Computed values

[HSE06] Ba6Au3AsP2 (Immm) (remark: doubtful: it includes the strain energy of another functional's geometry): energy of mixing from Ba2AuP and Ba2AuAs in the Fm-3m structure = -0.101 meV/atom